Simulation summary

At the PBE level, the (111) CsCl-type ScPd surface shows a work function of 3.43 eV.